tetragonal Sc2ZrCo (No. 123) | r²SCAN | mean imaginary part of the interband dielectric function from 800 to 2500 nm 35